Computed values

the gas-phase dissociative electron attachment e⁻ + ScMe2(OH) → ScMe2⁻ + OH was studied in B2GP-PLYP-D3(BJ)//ωB97X-D3(BJ) (remark: not checked against measurements), where its thermochemical threshold energy at 0 K equals 4.81 eV. Within ωB97M-V//ωB97X-D3(BJ), the gas-phase ion-pair formation e⁻ + GeH2(SMe2) → GeH(SMe2)⁺ + H⁻ + e⁻ (remark: not checked against measurements) is found to have a thermochemical threshold energy at 0 K of 8.38 eV. Within CCSD(T)//ωB97X-D3(BJ), the gas-phase dissociative ionization e⁻ + C2F5CN → C2F5 + CN⁺ + 2 e⁻ (parent molecule: pentafluoropropionitrile) is found to have a thermochemical threshold energy at 0 K of 18.72 eV. the gas-phase dissociative electron attachment e⁻ + AlH2(nPr) → AlH2⁻ + nPr was studied in CCSD(T)//ωB97X-D3(BJ) (remark: not checked against measurements), where its thermochemical threshold energy at 0 K equals 2.17 eV. Within ωB97M-V//ωB97X-D3(BJ), the gas-phase reaction e + MoH$_{2}$F$_{3}$ → MoH$_{2}$F$_{2}$ + F⁺ + 2e (remark: not checked against measurements; a ground state's spin is unsure) is found to have a thermochemical threshold energy at 0 K of 21.74 eV. the gas-phase dissociative electron attachment e⁻ + GaMeBr → GaBr + CH3⁻ was studied in B2GP-PLYP-D3(BJ)//ωB97X-D3(BJ) (remark: not checked against measurements), where its thermochemical threshold energy at 0 K equals 0.89 eV. the gas-phase reaction e + TaI$_{2}$ → TaI + I⁺ + 2e was studied in PBE0-D3(BJ)//ωB97X-D3(BJ) (remark: not checked against measurements; includes a large, rough spin-orbit shift; a ground state's spin is unsure), where its thermochemical threshold energy at 0 K equals 14.30 eV. the gas-phase dissociative ionization e⁻ + iPrOH → CH3CH(CH2)OH⁺ (rearranged) + H + 2 e⁻ (parent molecule: isopropanol) was studied in CCSD(T)//ωB97X-D3(BJ), where its thermochemical threshold energy at 0 K equals 10.16 eV. ion-pair production in the gas phase (e + W(CO)$_{3}$(NH$_{3}$) → NH$_{3}$⁺ + W(CO)$_{3}$⁻ + e) was studied in B2GP-PLYP-D3(BJ)//ωB97X-D3(BJ) (remark: not checked against measurements), where its thermochemical threshold energy at 0 K equals 9.89 eV. Within PBE0-D3(BJ)//ωB97X-D3(BJ), the gas-phase dissociative electron attachment e⁻ + InH(NMe2)2 → In(NMe2)2 + H⁻ (remark: not checked against measurements) is found to have a thermochemical threshold energy at 0 K of 2.21 eV. Within CCSD(T)//ωB97X-D3(BJ), the gas-phase DEA reaction FeOBr$_{2}$ + e⁻ → FeBr$_{2}$ + O⁻ (remark: not checked against measurements; some of this molecule's thresholds have a large triples correction) is found to have a thermochemical threshold energy at 0 K of 1.11 eV. the gas-phase ion-pair formation e⁻ + SiI(NMe2)3 → SiI(NMe2)2⁺ + NMe2⁻ + e⁻ was studied in r2SCAN-D4//ωB97X-D3(BJ) (remark: not checked against measurements), where its thermochemical threshold energy at 0 K equals 9.16 eV.